DFT results

orthorhombic LaNi3PtAl6 (Amm2, No. 38) by DFT (PBEsol) → volume 15 Å³/atom
orthorhombic Ce4Pt3AuIn2 (Amm2, No. 38) by PET-OMat-S (machine-learned potential) → volume 24 Å³/atom